Calculated properties

r2SCAN+rVV10 gives Ge-substituted Pbca Hf₀.₅Zr₀.₅O₂ (antipolar orthorhombic), Ge/(all cations) = 6.25% (on a (001) polar-phase template at +2% epitaxial strain, in its own energetically favored orientation, one Hf₁₅Zr₁₅Ge₂O₆₄ quasirandom configuration) (remark: not checked against measurements) a shortest edge of the pseudocubic cell of 4.910 Å, a middle edge of the pseudocubic cell of 5.118 Å and a longest edge of the pseudocubic cell of 5.383 Å.

LAK on r2SCAN geometries predicts that an In atom (bonded to 6 O at 2.15 to 2.34 Å) in amorphous In-Zn oxide (In:Zn = 2:1) (defect-free, quenched sample 2) (remark: such values missed their lab check, which had only other elements; a learned potential made the glass) has a quadrupole coupling C_Q of ¹¹⁵In of -135 MHz.

GGA-PBEsol gives wurtzite Al0.75Sc0.25N with Ge on 6.25% of the cation sites and compensating vacancies on 2.08% of the cation sites (stress-free, one quasi-random Al32Sc12Ge3N48 cell) (remark: the same calculation in r2SCAN+rVV10 missed its lab check) an electromechanical coupling kt² of 16.9 %.

transition-state theory on rev-vdW-DF2//r2SCAN+rVV10 (no better than guessing on published processes) gives the initial uptake of BCl3 with no inhibitor on bare Si(100), with buckled dimers (p(2×2)) versus amorphous Si3N4 with 4.3 NH2 and 4.3 NH per nm² (precursor partial pressure 10 Pa) (remark: this method missed its lab check on sticking probabilities; first steps on ideal surfaces, not a film's selectivity; one patch of a glass that a learned potential made; the slab has a lower form; this approach missed its lab check on selectivity; uptake on bare Si may be too high) a log10 of the uptake rate on bare Si over that on Si3N4 (400 °C) of -0.8.

rev-vdW-DF2 predicts that *AlH(CH₃)Br → *Al(CH₃)Br + *H on Al₃Ta(110) (Al-terminated) (remark: this method puts whole depositions too far uphill) has a reaction energy (each species adsorbed separately) of 0.64 eV.

r²SCAN predicts that one Cl atom replacing one O atom in amorphous In-Ga-Zn oxide (In:Ga:Zn atomic ratio 4:2:3) (O site originally coordinated by three In atoms at 2.05, 2.10 and 2.11 Å) (remark: a learned potential made the glass; not checked against measurements; one site in one model) has a reaction energy of filling the O vacancy (negative if favourable) (from ½Cl2, charge 0 when empty and +1 when filled, Fermi level at the conduction band minimum) of -1.85 eV and a reaction energy of filling the O vacancy (negative if favourable) (from ½Cl2, charge +2 when empty and +1 when filled, Fermi level at the conduction band minimum) of -1.80 eV.

rev-vdW-DF2 predicts that tailed-C7 adsorbed on Ru(10-15) (tailed-C7: a ring of six bare carbon atoms with a seventh on it) has a shortest bond from adsorbate C to surface Ru of 2.02 Å and a longest C-C bond length within the adsorbate of 1.52 Å.

PBEsol on r2SCAN+rVV10 geometries gives a (101)-oriented TiO₂/ZrO₂ superlattice in the rutile structure (fully relaxed P21/c cell, 2/1 cation-plane repeat, ideal rutile coordinate system) (remark: this method missed its lab check; the rutile cell can't hold a distortion that may lower it) an optical permittivity along a of 6.26, an optical permittivity along b of 6.47 and an optical permittivity along c of 7.28.

HSE06 on r2SCAN geometries gives an O atom (of a hydroxyl; neighbours In at 2.20 Å (which has 5 O), In at 2.21 Å (6 O), In at 2.38 Å (6 O); H at 1.009 Å; 1.01 Å from the defect) at interstitial H (charge +1; as a hydroxyl; nearest metals In at 2.6 Å, In at 2.6 Å, In at 2.8 Å, In at 2.9 Å and In at 3.1 Å) in amorphous In-Ga-Zn oxide (In:Ga:Zn = 3:1:1) (remark: such values missed their lab check; a learned potential made the glass) a quadrupole coupling C_Q of ¹⁷O of -3.58 MHz and a field-gradient asymmetry η of 0.53.

r²SCAN predicts that substitutional C (on Si) at the (101) twin interface in Strukturbericht C54 TiSi₂ (1.24 solute atoms per nm², axes named a < b < c) has a shortest C-Si distance of 1.86 Å, a shortest C-Ti distance of 2.05 Å, a Bader charge of the C solute of -2.30 e and an expansion normal to the boundary, relative to the clean one of 0.02 Å.

rev-vdW-DF2 gives Rh(acac)(CO)₂* → Rh(CO)₂* + acac* on Rh(111) (acac: acetylacetonate) (remark: this method puts whole depositions too far uphill) a reaction energy (each species adsorbed separately) of 0.21 eV.

ωB97X-D3(BJ) gives the ZrHF₃···Al(CH₃)₂F product complex formed by gas-phase ligand exchange between ZrF₄ and AlH(CH₃)₂ (spin multiplicity 1) an entropy at 298 K and 1 bar relative to the separated reactants of -156.8 J/(mol K), a F-Al distance (additional bond between the two reactants) of 1.85 Å, a F-Al Mayer bond order (additional bond between the two reactants) of 0.54 and a total Hirshfeld charge on the first reactant's atoms of -0.03 e.

r2SCAN+rVV10 gives the reaction C3H9Si* + H2O → C3H10OSi + H* at a full inhibitor layer of (dimethylamino)trimethylsilane (bound by SiMe3(NMe2) + H* → SiC3H9* + C2H7N; 2.8 per nm²) on amorphous SiO₂ with 4.1 OH per 100 Å² of surface (1.45 nm² supercell) (remark: this method missed its lab check on layers' densities and losses; one patch of a glass that a learned potential made; the slab has a lower form) an activation barrier (from the adsorbed state) of 1.71 eV, a transition-state energy (relative to the separated reactants) of 1.14 eV, a reaction energy (from the separated reactants to the adsorbed products) of -0.20 eV, a reaction energy (from the separated reactants to the separated products) of 0.33 eV and a desorption energy of the gaseous product of 0.53 eV.

optB88-vdW//rev-vdW-DF2 predicts that the cleavage of one H atom from adsorbed CH₃NH₂ to form CH₂NH₂* and H* on the Sc/Si termination of ScSi(010) (axes chosen so that c < a < b) (remark: the same calculation in rev-vdW-DF2 missed its lab check; the program warned about an electronic state) has an activation barrier from the adsorbed reactant of 1.21 eV.

HSE predicts that Si at the Sb position (Si_Sb) in orthorhombic antimony selenide (Pnma) (Wyckoff position 4c, 5-fold coordinated by Se, mean distance 2.84 Å, elemental reservoirs) (remark: not checked against measurements) has a formation energy with Fermi level at valence band top (charge -1) of 1.55 eV.

r2SCAN+rVV10 predicts that yttrium-doped Hf₀.₅Zr₀.₅O₂ in the polar Pca2_1 phase, Y on 6.25% of cation sites with compensating V_O on 1.56% of O sites ((001) thin film under +3% biaxial strain, one quasirandom Hf₁₅Zr₁₅Y₂O₆₃ supercell) has a mean Bader charge of Y of 2.25 e, a mean Bader charge of Hf of 2.73 e, a mean Bader charge of Zr of 2.69 e and a mean Bader charge of O of -1.36 e.

DD-PBE0 predicts that interstitial hydrogen in amorphous gallium zinc oxide (Ga:Zn = 5:1) (174-atom supercell, sample 3) (remark: a learned potential made the glass; the activation energy is too high, to judge by measurements) has a long-range migration barrier from the deepest site (charge +1) of 1.50 eV.

HSE06 ΔSCF on r2SCAN+rVV10 geometries predicts that an O atom (bonded to H and C, and to Al of the surface) of intact adsorbed MeOH on amorphous Al2O3 with 7.2 OH per nm² (coverage 0.90 per nm²) (remark: one small patch, and a learned potential made the glass; the surface is metastable, as it has a lower form) has a core-level O 1s binding energy (from the vacuum level of the adsorbate-free surface, calibrated to one measured line) of 539.92 eV and a core-level O 1s binding-energy shift (relative to the substrate's own line) of 3.93 eV.

r2SCAN ΔSCF on r2SCAN+rVV10 geometries gives a C atom (bonded to 3 H and C) of intact adsorbed EtSH on NiSi(010) (clean surface, Pnma indexing, b = shortest axis) (at a coverage of 0.89/nm²) (remark: not checked against measurements; the thin slab distorts; the surface is metastable, as it has a lower form; at best metastable, as a reacted form is lower; the hole is probably overscreened in this small cell) a core-level C 1s binding-energy shift (relative to C bonded to 3 H and C in gaseous EtSH, after adding the adsorbate-free surface's work function) of -1.02 eV and a final-state (screening) part of the C 1s shift (relative to C bonded to 3 H and C in gaseous EtSH, after adding the adsorbate-free surface's work function) of -1.86 eV.

detailed balance with unit sticking on optB88-vdW//rev-vdW-DF2 gives HBr_ad on N-term. ε-TaN(101̄1) (remark: the same calculation in rev-vdW-DF2 missed its lab check on binding energies) a log10 of the desorption rate constant in s⁻¹ (200 °C) of 5.9, a log10 of the desorption rate constant in s⁻¹ (300 °C) of 7.4 and a log10 of the desorption rate constant in s⁻¹ (400 °C) of 8.4.

rev-vdW-DF2 predicts that a parallel bilayer of GaSe-type AlTe on InSe in AbbA BccB stacking (sites labeled bottom to top, uppercase for anions and lowercase for cations, strained to the same lattice parameter) (remark: not checked against measurements; sensitive to the choice of valence shells) has an interlayer spacing between the facing atomic planes of 3.230 Å.

DD-r2SCAN gives a Si antisite on the C site (Si_C) in 4H-silicon carbide (minimum-energy configuration at every charge state) (remark: not checked against measurements) a lowest principal value of the elastic dipole (positive if it expands the crystal) (charge +1, Fermi level at the valence band top) of 16.6 eV, a middle principal value of the elastic dipole (positive if it expands the crystal) (charge +1, Fermi level at the valence band top) of 22.4 eV and a highest principal value of the elastic dipole (positive if it expands the crystal) (charge +1, Fermi level at the valence band top) of 25.4 eV.

GGA-PBEsol predicts that the band of the skeletal bend at N bonded to two C and Si (mixed with the skeletal bend at Si bonded to C and three N; one mode per cell) at the reacting site after the step N-H* + SiMe2(NMe2)2 → N-SiMe(NMe2)2* + CH4 on β-Si₃N₄(0001) with 6.0 NH₂/nm² and 6.0 NH/nm² (cell area 1.5 nm²) (remark: not checked against measurements; the product may have lower forms; rough, from few k-points) has an infrared intensity (per cell, summed over both in-plane directions) of 3.0 km/mol.

r2SCAN with semicore states gives a Ga atom (bonded to 4 O at 1.81 to 1.92 Å) (the higher in coupling of 2 such) in a-Ga-Zn-O (cation ratio Ga:Zn = 1:2) (pristine structure from quench run 1) (remark: such values missed their lab check; a learned potential made the glass) a quadrupole coupling C_Q of ⁷¹Ga of -19.9 MHz.

r2SCAN ΔSCF on r2SCAN+rVV10 geometries predicts that a C atom (in C4H12NSi; bonded to 3 H and N; one of 2 alike) of the adsorbed product of the step SiMe2(NMe2)2 → SiMe2(NMe2)* + NMe2* on bare TiN(100) (coverage 0.86 per nm²) (remark: not checked against measurements; the product may have lower forms) has an initial-state part of the C 1s shift (relative to C bonded to 3 H and N in gaseous SiMe2(NMe2)2, after adding the adsorbate-free surface's work function) of 0.15 eV.

HSE06 on r2SCAN+rVV10 geometries predicts that calcium-doped Hf₀.₅Zr₀.₅O₂ in the polar Pca2_1 phase, Ca on 3.12% of cation sites with compensating V_O on 1.56% of O sites ((001) film, -2% biaxial strain, Zr₁₆Hf₁₅CaO₆₃ SQS cell, homogeneous polarization switching via the tetragonal phase) (remark: not checked against measurements) has a switching barrier of 47.4 meV per formula unit.

r2SCAN with semicore states gives a Ga atom (bonded to 5 O at 1.91 to 1.99 Å) in a-InGaZnO₄ at a low density of 5.53 g/cm³ (pristine structure from quench run 2) (remark: such values missed their lab check; a learned potential made the glass) a quadrupole coupling C_Q of ⁷¹Ga of 17.3 MHz.

PBEsol (partly with r2SCAN force constants) + T-matrix and Boltzmann transport gives Au at the Mg position (Au_Mg) in B1 magnesium oxide ([defect] = 1×10²⁰ cm⁻³, q = -1, ignoring scattering from mobile carriers) (remark: the same calculation in r2SCAN missed its lab check on dopants that give free carriers; the defect's scattering is probably a little low) a mean phonon-defect scattering rate (2 THz) of 56 ns⁻¹, a mean phonon-defect scattering rate (3 THz) of 14 ns⁻¹, a mean phonon-defect scattering rate (4 THz) of 23 ns⁻¹, a mean phonon-defect scattering rate (6 THz) of 60 ns⁻¹, a mean phonon-defect scattering rate (8 THz) of 130 ns⁻¹ and a mean phonon-defect scattering rate (12 THz) of 190 ns⁻¹.

r2SCAN on r2SCAN+rVV10 geometries predicts that a surface O atom (bonded to 2 Hf, and to Hf of the adsorbate; 0.1 Å below the adsorbate-free surface's top heavy atom; O-Hf 2.14 to 2.15 Å, O-adsorbate Hf 1.98 Å) beside the adsorbed product of the step O-H* + O-Hf(NEtMe)3* → (O)2Hf(NEtMe)2* + HNEtMe (earlier: Hf(NEtMe)4 binds at O-H and loses NEtMe as HNEtMe) on hydroxylated m-HfO₂(001) slab with 7.6 bridge-bonded OH per nm² of surface (at a coverage of 0.95/nm²) (remark: the product may have lower forms) has a Bader charge of O (ground state) of -1.30 e and a Bader charge of O (with the core hole, counting its charge) of -0.79 e.

rev-vdW-DF2//r2SCAN+rVV10 gives the reaction BH3(g) → BH2* + H* (dissociative adsorption; BH2 goes to the Ge atom and H to the Si atom) at the two atoms of one dimer (bare Si and bare Ge) on clean (2×1)-reconstructed Si₀.₇₅Ge₀.₂₅(001) under −1.0% epitaxial strain, matched to Si (2.36 nm² surface cell) (remark: r2SCAN+rVV10 missed its lab check on barriers; one random arrangement of the alloy) an activation barrier (from the adsorbed state) of 0.14 eV and a transition-state energy (relative to the separated reactants) of -1.44 eV.

HSE gives self-trapped holes (a peroxide at charge +2) in amorphous In-Ga oxide (In:Ga = 1:1) (on atoms within a few Å of an O site at the top of the valence band, originally bonded to In at 2.00 Å, In at 2.04 Å) (remark: a learned potential made the glass; not checked against measurements, and a related check on crystals missed; one site in one model; includes a lasting rearrangement of the glass) a transition level below conduction band (+2/0) of 1.51 eV and a transition level above valence band (+2/0) of 0.99 eV.

GGA-PBEsol predicts that interstitial O in a stack of amorphous Al₂O₃ sandwiched between Mo(110) electrodes, with an excess of 6.2 O per nm² (1.1 angstrom from the electrode's outer atomic plane at interface no. 2, 8.9×10¹³ per square centimetre) (remark: one site in one model; not checked against measurements) has a formation energy at the electrode's Fermi level (against O2 molecules) of -4.06 eV.